Simulation summary

We ran r2SCAN on Sc4Mg11Si (space group P21/m) and found that its net spin moment is 0.00 μB per atom. When Cs4TiO4 (space group P21/c) is calculated with r2SCAN, the net spin moment is 0.00 μB per atom. We ran r2SCAN on LaOS (space group Cmce) and found that its net spin moment is 0.00 μB per atom. When Sb2(TeO6)(SO4)2 (space group R-3) is calculated with r2SCAN, the net spin moment is 0.00 μB per atom.